Relaxed structures from a DFT study of an O vacancy near the interface of orthorhombic HfO2(100) on amorphous Al2O3

They can include metastable forms and reference structures, such as a clean host or a free molecule. Learned potentials proposed many of the starting structures, and made any amorphous part.

A periodic cell (Al108Hf100O361), relaxed in HSE06:
569
Lattice="11.312 11.2991 0 -11.2096 11.2991 0 0 0 24.4026" pbc="T T T"
O 7.14 15.249 0.031
O -4.122 15.25 0.041
O -7.655 8.152 0.11
O 3.606 8.15 0.112
O -3.782 8.679 0.118
O 7.484 8.671 0.113
O -6.774 10.739 0.091
O 4.488 10.738 0.091
O -5.03 12.889 0.093
O 6.229 12.891 0.087
O 1.374 3.399 0.158
O -2.674 6.098 0.16
O 1.43 14.699 0.156
O -6.533 15.774 0.237
O 4.73 15.777 0.236
O -2.621 17.395 0.16
O -1.216 10.049 0.374
O 10.046 10.046 0.372
O -0.173 6.46 0.529
O -9.447 10.957 0.528
O 1.814 10.957 0.528
O -2.256 13.482 0.496
O 9.016 13.484 0.507
O -0.121 17.759 0.527
Hf -4.861 11.061 0.935
Hf 6.399 11.064 0.934
Hf -2.432 4.237 1.134
Hf 4.132 6.368 1.053
Hf -9.309 12.958 1.118
Hf 1.952 12.959 1.117
Hf -2.38 15.537 1.135
Hf 4.183 17.669 1.052
Hf -0.201 8.327 1.213
Hf -0.149 19.626 1.212
Hf 1.067 5.065 1.414
Hf 1.119 16.364 1.412
Hf -3.736 7.195 1.498
Hf -8.016 9.697 1.458
Hf 3.245 9.697 1.458
Hf -1.368 11.921 1.547
Hf 9.895 11.919 1.546
Hf -5.689 14.328 1.46
Hf 5.572 14.329 1.457
Hf -3.683 18.493 1.498
O -7.446 13.104 1.817
O 3.816 13.104 1.816
O -3.116 10.906 1.968
O 8.146 10.905 1.966
O -0.662 4.037 2.079
O 1.539 8.559 2.072
O -0.609 15.332 2.075
O 1.592 19.856 2.07
O -5.355 6.16 2.225
O 5.906 6.16 2.226
O -1.832 7.905 2.408
O -1.781 19.203 2.406
O 0.435 1.149 2.484
O 2.803 5.63 2.517
O -6.171 10.179 2.455
O 5.09 10.18 2.454
O 0.485 12.448 2.483
O -3.913 14.705 2.549
O 7.347 14.706 2.545
O 2.854 16.929 2.515
O -7.402 7.968 2.717
O 3.858 7.968 2.718
O -5.162 12.506 2.684
O 6.1 12.507 2.68
O 1.632 3.388 2.764
O -2.92 5.649 2.778
O -0.711 10.236 2.84
O 1.684 14.687 2.763
O -2.867 16.947 2.778
O -0.657 21.532 2.838
O 0.403 6.361 3.122
O -4.166 8.512 3.113
O 7.094 8.511 3.112
O -8.599 10.881 3.135
O 2.662 10.883 3.134
O 0.455 17.659 3.12
O -1.831 13.058 3.218
O 9.431 13.055 3.22
O -6.326 15.228 3.225
O 4.934 15.227 3.224
Hf -2.477 9.621 3.685
Hf 8.784 9.621 3.683
Hf -6.869 11.931 3.706
Hf 4.392 11.933 3.704
Hf -0.146 2.883 3.761
Hf -4.68 5.108 3.842
Hf 2.12 7.398 3.771
Hf -0.094 14.182 3.76
Hf -4.629 16.406 3.843
Hf 2.171 18.697 3.77
Hf 3.068 4.069 4.105
Hf -1.407 6.338 4.066
Hf -5.942 8.614 4.08
Hf 5.319 8.614 4.08
Hf -10.444 10.851 4.095
Hf 0.816 10.851 4.095
Hf -3.673 13.129 4.067
Hf 7.588 13.129 4.065
Hf 3.119 15.368 4.104
Hf -1.355 17.637 4.066
O -3.555 11.062 4.629
O 7.704 11.063 4.625
O -8.032 13.306 4.626
O 3.227 13.306 4.624
O 1.008 20.114 4.649
O -1.288 4.311 4.664
O -5.822 6.577 4.697
O 5.439 6.577 4.698
O 0.957 8.815 4.652
O -1.237 15.609 4.663
O 0.162 1.289 5.116
O 2.416 5.815 5.117
O -2.069 8.082 5.074
O -6.575 10.36 5.104
O 4.685 10.361 5.103
O 0.212 12.588 5.113
O 2.467 17.114 5.117
O -2.018 19.381 5.072
O -4.292 14.829 5.172
O 6.97 14.83 5.17
O -5.422 12.592 5.347
O 5.837 12.594 5.342
O 1.312 3.538 5.38
O -3.193 5.809 5.356
O -7.709 8.091 5.357
O 3.552 8.091 5.358
O -0.921 10.333 5.41
O 10.339 10.333 5.407
O 1.362 14.838 5.381
O -3.142 17.108 5.357
O -0.185 6.55 5.816
O -4.667 8.824 5.808
O 6.593 8.825 5.807
O -9.177 11.049 5.837
O 2.083 11.05 5.836
O -2.408 13.322 5.826
O 8.853 13.322 5.825
O -6.887 15.581 5.844
O 4.373 15.582 5.841
O -0.134 17.848 5.815
Hf -2.546 4.069 6.389
Hf 4.215 6.339 6.387
Hf -0.293 8.598 6.378
Hf -4.77 10.857 6.37
Hf 6.489 10.859 6.366
Hf -9.26 13.082 6.382
Hf 1.997 13.082 6.382
Hf -2.495 15.368 6.389
Hf 4.266 17.639 6.386
Hf -0.241 19.897 6.376
Hf 0.965 5.122 6.712
Hf -3.522 7.39 6.701
Hf -8.006 9.655 6.73
Hf 3.253 9.656 6.729
Hf -1.268 11.909 6.711
Hf 9.996 11.911 6.708
Hf -5.732 14.156 6.731
Hf 5.527 14.158 6.728
Hf 1.016 16.421 6.713
Hf -3.471 18.69 6.699
O -5.204 6.231 7.248
O -0.722 3.961 7.293
O 6.057 6.233 7.251
O 1.531 8.544 7.293
O -2.974 10.769 7.306
O 8.288 10.771 7.298
O -7.44 12.998 7.296
O 3.82 12.998 7.29
O -0.672 15.261 7.294
O 1.583 19.842 7.289
O 0.471 1.113 7.72
O 2.737 5.644 7.697
O -1.754 7.923 7.748
O 0.518 12.413 7.715
O -3.961 14.701 7.746
O 7.298 14.701 7.744
O 2.788 16.944 7.697
O -1.704 19.224 7.743
O -6.21 10.165 7.779
O 5.049 10.166 7.777
O 1.617 3.37 8.019
O -2.834 5.643 7.958
O -7.364 7.917 7.972
O 3.895 7.917 7.973
O -0.641 10.156 8.004
O -5.078 12.438 8.009
O 6.181 12.44 8.002
O 1.667 14.672 8.024
O -2.783 16.944 7.959
O -0.587 21.457 7.998
O 0.399 6.257 8.447
O 0.449 17.557 8.447
O -4.093 8.471 8.453
O 7.167 8.474 8.451
O -8.558 10.752 8.497
O 2.701 10.754 8.495
O -1.829 13.048 8.478
O 9.434 13.048 8.474
O -6.305 15.257 8.48
O 4.952 15.256 8.478
Hf -0.186 2.844 9.016
Hf -4.651 5.13 8.985
Hf 2.124 7.354 8.982
Hf 8.835 9.673 9.046
Hf -6.825 11.865 9.025
Hf 4.431 11.874 9.018
Hf -0.135 14.144 9.018
Hf -4.595 16.427 8.985
Hf 2.178 18.652 8.981
Hf -2.426 9.666 9.054
Hf 3.1 3.986 9.34
Hf -1.409 6.358 9.334
Hf -10.426 10.766 9.283
Hf 0.834 10.761 9.288
Hf 3.15 15.292 9.346
Hf -1.355 17.658 9.333
Hf -5.881 8.532 9.388
Hf 5.379 8.541 9.38
Hf -3.628 13.13 9.407
Hf 7.631 13.134 9.398
O -5.908 6.492 9.814
O 5.356 6.497 9.815
O 0.947 8.759 9.916
O -8.011 13.247 9.924
O 3.244 13.254 9.919
O 0.995 20.06 9.905
O -1.218 4.335 9.98
O -3.56 11.106 9.965
O 7.696 11.11 9.953
O -1.178 15.631 9.981
O 2.451 5.713 10.221
O 2.492 17.018 10.222
O 0.198 1.192 10.287
O 0.25 12.49 10.275
O -4.218 14.872 10.332
O 7.039 14.874 10.327
O -1.989 8.085 10.403
O -1.939 19.39 10.39
O -3.224 5.855 10.512
O -6.522 10.297 10.488
O 4.736 10.306 10.479
O -3.173 17.154 10.512
O -7.744 8.031 10.63
O 3.525 8.035 10.631
O -0.979 10.378 10.605
O 10.279 10.389 10.597
O 1.316 3.455 10.676
O -5.486 12.629 10.686
O 5.775 12.632 10.678
O 1.356 14.765 10.689
O -4.516 8.843 11.001
O 6.739 8.854 11.002
O 8.902 13.32 11.146
O -0.181 6.583 11.161
O -9.156 10.881 11.178
O 2.106 10.892 11.173
O -2.364 13.31 11.159
O -6.866 15.528 11.207
O 4.386 15.525 11.208
O -0.141 17.886 11.171
Hf -9.332 12.853 11.495
Hf 1.917 12.866 11.49
Hf -2.672 4.139 11.624
Hf 4.106 6.258 11.586
Hf -0.247 8.698 11.638
Hf -2.615 15.436 11.624
Hf 4.138 17.557 11.601
Hf -0.188 20.016 11.62
Hf -4.754 10.801 11.681
Hf 6.504 10.821 11.674
Hf 0.806 5.024 11.846
Hf 0.849 16.331 11.876
Hf -3.353 18.684 11.931
Hf -3.405 7.374 11.951
Hf -7.874 9.505 12.09
Hf 3.393 9.532 12.068
Hf 10.033 11.925 12.146
Hf -1.246 11.893 12.154
Hf -5.896 14.022 12.187
Hf 5.365 14.025 12.185
O -5.379 6.792 12.324
O 5.903 6.778 12.324
O -0.855 4.119 12.626
O -0.804 15.386 12.632
O 2.333 5.946 12.699
O -2.855 10.595 12.686
O 8.404 10.647 12.669
O -7.824 13.304 12.734
O 3.448 13.256 12.727
O 2.41 17.197 12.709
O 1.516 8.503 12.758
O 1.545 19.802 12.761
O 0.406 1.665 12.902
O 0.447 12.916 12.902
O -4.128 14.682 12.94
O 7.133 14.673 12.929
O -2.981 5.663 13.065
O -1.579 8.008 13.13
O -0.197 10.296 13.086
O -2.898 16.983 13.068
O -1.555 19.363 13.093
O -0.14 21.621 13.079
O -6.058 9.768 13.16
O 5.202 9.8 13.155
O -5.11 12.214 13.175
O 6.148 12.227 13.174
O -7.46 7.688 13.391
O 3.857 7.7 13.368
O -3.889 8.186 13.823
O 7.38 8.227 13.803
O -1.867 1.968 13.882
Al -0.338 2.99 13.929
O 1.327 3.944 13.892
Al -5.656 7.761 13.868
Al 5.641 7.762 13.864
O -8.4 10.409 13.869
O 2.858 10.394 13.87
O -1.815 13.235 13.888
Al -0.282 14.25 13.92
O 1.415 15.151 13.875
Al 2.231 7.19 13.994
Al 8.657 9.487 14.043
Al 2.153 18.435 14.016
Al -2.581 9.416 14.074
O -6.833 15.119 14.105
O 4.453 15.066 14.109
Al 2.845 2.942 14.153
Al 1.186 9.874 14.162
Al 2.931 14.173 14.156
Al 1.243 21.184 14.165
Al -3.318 14.005 14.33
Al 7.935 14.026 14.336
O 0.365 17.641 14.427
Al -3.61 5.747 14.713
Al -3.543 17.01 14.709
Al -1.066 18.63 14.703
O -5.366 6.061 14.776
O 5.919 6.066 14.779
Al -1.001 7.235 14.787
Al -4.822 11.61 14.798
Al 6.424 11.636 14.799
Al -7.064 9.919 14.98
Al 4.209 9.922 14.966
Al 4.446 5.181 15.173
O 1.562 8.356 15.239
O -3.495 10.492 15.233
O 7.758 10.523 15.23
Al 4.507 16.436 15.176
O 2.737 5.875 15.3
O 2.797 17.09 15.328
O 1.628 19.695 15.261
O -3.228 4.138 15.394
Al 0.851 5.086 15.368
O -1.247 8.992 15.39
O -3.142 15.415 15.388
Al 1.019 16.239 15.372
O -1.21 20.324 15.368
O -6.022 8.494 15.463
O 5.254 8.496 15.452
O -4.237 13.093 15.464
O 7.01 13.114 15.47
O -8.906 13.401 15.49
O 2.382 13.391 15.528
O -0.526 3.873 15.564
O -10.494 10.944 15.604
O 0.771 10.926 15.609
O -0.44 15.141 15.56
O -2.399 6.589 15.731
O -2.316 17.873 15.704
O -6.205 11.283 15.774
O 5.048 11.287 15.778
O -8.045 9.922 16.496
O 3.219 9.894 16.478
Al -9.557 12.21 16.472
Al 1.7 12.191 16.484
Al -1.954 3.997 16.632
Al -0.297 9.923 16.565
Al -1.87 15.271 16.631
Al -0.238 21.233 16.559
O 4.402 4.885 16.92
Al 2.196 8.598 16.91
Al -3.086 10.264 16.932
Al 8.176 10.271 16.925
O 4.468 16.155 16.929
Al 2.253 19.915 16.919
Al -5.181 8.118 16.972
Al 6.092 8.114 16.963
O -2.23 2.332 17.247
O 1.153 5.232 17.2
Al -3.919 13.284 17.156
Al 7.336 13.287 17.164
O 1.202 16.517 17.194
O -3.45 8.601 17.316
O 7.824 8.598 17.292
O -2.171 13.619 17.256
O -4.66 6.441 17.417
O -1.488 10.86 17.428
O 9.773 10.869 17.42
Al 2.955 16.944 17.449
O -4.592 17.734 17.405
Al 2.894 5.648 17.473
Al -6.932 10.973 17.459
Al 4.323 10.951 17.459
Al -2.75 6.863 17.636
Al -2.686 18.157 17.634
O 0.47 1.392 17.72
O -3.945 11.597 17.731
O 7.317 11.597 17.735
O 0.517 12.684 17.725
O 3.132 18.662 17.741
O 3.079 7.365 17.755
O 0.717 9.133 17.781
O 2.829 11.928 17.83
O -8.42 11.969 17.82
O 0.767 20.446 17.785
O -5.949 9.392 17.895
O 5.316 9.379 17.892
O -4.808 14.512 17.864
O 6.458 14.504 17.906
Al -5.313 16.145 17.883
Al 5.955 16.143 17.893
O -2.329 5.067 17.979
O -2.248 16.363 17.963
Al -1.192 1.214 18.164
O -0.988 7.138 18.246
Al -1.143 12.497 18.185
O -0.929 18.443 18.229
Al 0.199 5.841 18.576
Al 0.254 17.139 18.566
O -6.18 11.584 18.992
O 5.078 11.569 18.991
Al -9.573 12.395 19.139
Al 1.686 12.39 19.146
O 3.086 5.336 19.284
Al 0.036 8.319 19.284
O 3.137 16.637 19.272
Al 0.089 19.621 19.279
Al -4.347 11.407 19.444
Al 6.915 11.401 19.448
O 1.2 6.982 19.474
O 1.253 18.285 19.462
Al -6.294 9.215 19.582
Al 4.97 9.209 19.581
O -5.39 16.232 19.648
O -1.133 2.096 19.742
O 1.65 2.845 19.722
O -3.326 6.796 19.714
Al 3.037 7.233 19.744
O -1.073 13.404 19.748
O 1.706 14.143 19.716
O 5.866 16.238 19.657
O -3.266 18.089 19.704
Al 3.089 18.53 19.731
O -0.47 4.723 19.758
O -6.305 7.475 19.849
O 4.96 7.469 19.849
O -8.069 9.186 19.811
O 3.197 9.183 19.82
O -0.41 16.029 19.759
Al -2.276 5.133 19.94
O -10.739 11.154 19.949
Al -2.215 16.431 19.938
O 0.521 11.152 19.951
O -2.495 11.472 20.019
O 8.755 11.463 20.036
O -1.478 8.88 20.126
O -1.426 20.177 20.12
Al 3.022 3.877 20.227
Al 3.079 15.178 20.217
O -3.189 3.691 20.305
Al 6.27 6.448 20.324
Al -4.996 6.455 20.327
O -4.872 9.98 20.339
O 6.39 9.972 20.339
O -4.453 12.93 20.344
O 6.801 12.923 20.349
O -6.793 14.134 20.308
O 4.467 14.128 20.295
O -3.137 14.995 20.297
Al 0.058 3.187 20.386
Al -6.786 12.383 20.426
Al 4.477 12.378 20.423
Al 0.118 14.493 20.388
Al 6.28 14.675 20.437
O -8.468 11.861 20.488
O 2.792 11.861 20.495
Al -4.978 14.678 20.452
Al -1.058 10.563 20.646
Al 10.203 10.563 20.643
Al -2.664 13.27 20.619
Al 8.592 13.263 20.622
Al -9.222 10.22 20.725
Al 2.041 10.218 20.73
O 0.814 8.92 20.959
O 0.864 20.219 20.955
Al -2.403 7.679 21.127
Al -2.347 18.977 21.125
O -1.988 5.981 21.555
O -1.935 17.279 21.554
O 3.016 7.157 21.79
O 3.065 18.459 21.787
O 2.492 4.285 21.919
O 5.031 11.606 21.949
O 2.55 15.585 21.913
O -3.553 8.7 22.032
O 7.709 8.695 22.028
O -6.231 11.611 21.95
O 0.194 2.748 22.095
O -4.882 6.251 22.064
Al -4.961 10.268 22.088
Al 6.301 10.262 22.088
O 0.254 14.051 22.096
O -4.827 17.543 22.061
O -5.029 14.816 22.265
O 6.218 14.821 22.256
O 0.459 6.336 22.436
Al 0.268 8.091 22.393
O -8.502 10.079 22.403
O 2.761 10.077 22.407
O -1.003 10.548 22.397
O 10.259 10.545 22.395
O -2.52 13.364 22.389
O 8.732 13.362 22.394
O 0.512 17.633 22.433
Al 0.323 19.389 22.39
O -5.994 8.876 22.539
O 5.269 8.87 22.541
Al 2.118 5.888 22.635
Al 2.172 17.188 22.631
Al -7.693 8.533 22.787
Al 3.57 8.531 22.79
Al 1.765 2.975 22.893
O -1.439 7.972 22.889
Al 1.827 14.277 22.892
O -1.385 19.269 22.886
Al -4.706 7.767 23.1
Al 6.558 7.761 23.098
Al -7.581 11.449 23.097
Al 3.682 11.448 23.096
Al -1.248 5.993 23.28
Al 7.27 13.794 23.343
Al -1.194 17.291 23.28
Al -1.129 2.468 23.407
Al -2.451 9.562 23.389
Al 8.811 9.559 23.387
O -3.863 10.848 23.381
O 7.397 10.842 23.382
O -8.495 12.906 23.391
O 2.771 12.907 23.393
Al -3.972 13.789 23.361
Al -1.071 13.769 23.403
Al -5.188 16.271 23.39
Al 6.071 16.275 23.386
O -1.263 4.22 23.769
O 0.814 8.91 23.819
Al 0.261 10.653 23.794
O -1.21 15.519 23.769
O 0.868 20.208 23.817
Al 0.313 21.95 23.791
O -0.148 1.105 24.212
O -0.097 12.407 24.214
O -5.37 6.67 24.319
O 5.891 6.666 24.316
O 2.422 5.821 24.358
O 2.474 17.12 24.355
